We ran r2SCAN+SOC on a neutral Sc antisite on the Rh site (ScRh) in ScNbRuRh (F4̄3m) (32-atom cell) and found that its DOS near E_F (about ±0.4 eV) is 0.822 states/eV per atom.